Calculated properties

At the rev-vdW-DF2 level, the band of the O-H stretch of weakly hydrogen-bonded OH bonded to Si (one mode per cell) at the reacting site after the step Mo(CO)6 → Mo(CO)5* + CO on SiO2(101) (α-cristobalite, 4.9 single silanols/nm²) (1.6 nm² supercell) (remark: not checked against measurements; the product may have lower forms) shows an infrared band strength per cell for out-of-plane polarisation of 37 km/mol. According to rev-vdW-DF2, the band of the wag of BH2 bonded to Ge and Si (one mode per cell) at the reacting site after the step B2H6(g) → BH3* + BH3(g) (at the two atoms of one dimer (bare Si and bare Ge)) on Si(001)-2×1 with adsorbed H on all spectator sites (2.4 nm² supercell) (remark: not checked against measurements; the product may have lower forms) has an infrared band strength per cell for out-of-plane polarisation of 0.1 km/mol.